SiCl3 adsorbed on Rh(111) / rev-vdW-DF2 / nearest surface Rh distance from adsorbate Cl 2.52 Å / nearest surface Rh distance from adsorbate Si 2.24 Å / length of the longest Cl-Si bond within the adsorbed species 2.17 Å